Simulation summary

lanthanum substitution for nickel at the NiSi(100)/Si(111) interface, incorporated dose: 1.3x10^14 at/cm2
functional: HSE06
remark: another sort of site lies lower; the contact is strongly strained; an idealized interface; the same calculation in r2SCAN failed its lab check
interfacial segregation energy relative to bulk NiSi: -2.43 eV

Si substituting for Ga at the Au(001)/β-Ga2O3(100) interface, incorporated dose: 2.83x10^14 at/cm2
functional: r²SCAN
remark: a lone dopant may differ; an idealized interface; this method failed its lab check on Si and Ge
segregation energy relative to bulk β-Ga2O3: -0.72 eV

B-doped NiGe(010)/Ge(001) interface (B on Ge site), incorporated dose: 0.78x10^14 at/cm2
functional: r²SCAN
remark: an idealized interface; this method failed its lab check
interface segregation energy E_seg with respect to bulk Ge: -0.63 eV
interfacial segregation energy relative to bulk NiGe: -0.80 eV

substitutional Al on Ge or Si sites at the Si0.75Ge0.25/Si(001) interface, incorporated dose: 0.84x10^14 at/cm2
functional: r²SCAN
remark: the alloy is an ordered stand-in
interface segregation energy E_seg with respect to bulk Si: -0.14 eV
interfacial segregation energy relative to bulk Si0.75Ge0.25: 0.05 eV

hydrogen in an interstitial site at the interface of a CoSi2(001) film on Si(001), the interface having half a plane of Co atoms, incorporated dose: 1.69x10^14 at/cm2
functional: r²SCAN
remark: the contact is strongly strained; an idealized interface; this method failed its lab check
interface segregation energy E_seg with respect to bulk Si: -1.90 eV
interfacial segregation energy relative to bulk CoSi2: -1.01 eV
relative solute energy in bulk CoSi2 (solute in bulk Si taken as zero): -0.89 eV

germanium substitutional impurity on the silicon site at the interface between Mo(110) and 4H-SiC(0001), incorporated dose: 1.22x10^14 at/cm2
functional: HSE06
remark: an idealized interface; the same calculation in r2SCAN failed its lab check on Si and Ge
energy change on moving the dopant from bulk 4H-SiC to the interface: -0.37 eV
ΔSBH for electrons (doped − undoped): 0.05 eV

Au/GaAs junction, Au(001) on GaAs(001), with Zn_Ga at the interface, incorporated dose: 1.56x10^14 at/cm2
functional: HSE06
remark: an idealized interface; the same calculation in r2SCAN failed its lab check on Si and Ge
interfacial segregation energy relative to bulk GaAs: -0.87 eV

H as an interstitial at the interface of SiO2 on Si(001), rough model, 1.69×10¹⁴ per cm²
functional: r²SCAN
remark: another sort of site lies lower; an idealized interface; this method failed its lab check
interface segregation energy E_seg with respect to bulk Si: -0.71 eV
electron potential energy step due to the dopant, SiO2 side minus Si side: 0.00 eV

Pb substituting for Ge or Si at the Si/Si0.75Ge0.25(001) interface, incorporated dose: 1.66x10^14 at/cm2
functional: r²SCAN
remark: the alloy is an ordered stand-in
interfacial segregation energy relative to bulk Si0.75Ge0.25: -0.02 eV
interface segregation energy E_seg with respect to bulk Si: -0.03 eV
energy to move the impurity from the Si0.75Ge0.25 interior to the silicon interior: 0.01 eV
change in band lineup (Si minus Si0.75Ge0.25): 0.00 eV

S in place of Si at the interface of CoSi2(111) on Si(111), type B, 1.95×10¹⁴ per cm²
functional: HSE06
remark: the contact is strongly strained; a lone dopant may differ; an idealized interface; the same calculation in r2SCAN failed its lab check
interface segregation energy E_seg with respect to bulk Si: -1.68 eV
interfacial segregation energy relative to bulk CoSi2: -1.57 eV

Y in place of Ni at the interface of NiSi2(110) on Si(110), 1.59×10¹⁴ per cm²
functional: HSE06
remark: another sort of site lies lower; a lone dopant may differ; an idealized interface; the same calculation in r2SCAN failed its lab check
interfacial segregation energy relative to bulk NiSi2: -2.04 eV
ΔSBH for electrons (doped − undoped): -0.23 eV

tungsten substitution for nickel at the NiGe(101)/Ge(111) interface, incorporated dose: 1.79x10^14 at/cm2
functional: HSE06
remark: an idealized interface; the same calculation in r2SCAN failed its lab check
interfacial segregation energy relative to bulk NiGe: -0.56 eV

As-doped TaSi2(10-10)/Si(001) interface (As on Si site), incorporated dose: 0.56x10^14 at/cm2
functional: r²SCAN
remark: the contact is strongly strained; the reference site may not be converged; an idealized interface; this method failed its lab check
interface segregation energy E_seg with respect to bulk Si: -0.71 eV
interfacial segregation energy relative to bulk TaSi2: -0.98 eV

Sb-doped Y3Ge5(0001)/Ge(111) interface (Sb on Ge site), incorporated dose: 1.2x10^14 at/cm2
functional: r²SCAN
remark: an idealized interface; this method failed its lab check
interface segregation energy E_seg with respect to bulk Ge: -0.83 eV
interfacial segregation energy relative to bulk Y3Ge5: 0.04 eV
relative solute energy in bulk Y3Ge5 (solute in bulk Ge taken as zero): -0.87 eV

Al in place of Ge or Si at the interface of NiSi0.5Ge0.5(10-1) on Si0.5Ge0.5(111), 1.88×10¹⁴ per cm²
functional: r²SCAN
remark: a nearly equal site gives another shift; an idealized interface; this method failed its lab check
interfacial segregation energy relative to bulk Si0.5Ge0.5: -1.25 eV
interfacial segregation energy relative to bulk NiSi0.5Ge0.5: -0.09 eV
partition energy in NiSi0.5Ge0.5 relative to Si0.5Ge0.5: -1.16 eV
ΔSBH for electrons (doped − undoped): 0.03 eV

As substituting for Si at the NiSi(001)/Si(001) interface, incorporated dose: 0.56x10^14 at/cm2
functional: r²SCAN
remark: the contact is strongly strained; the reference site may not be converged; an idealized interface; this method failed its lab check
interface segregation energy E_seg with respect to bulk Si: -0.73 eV
interfacial segregation energy relative to bulk NiSi: -1.11 eV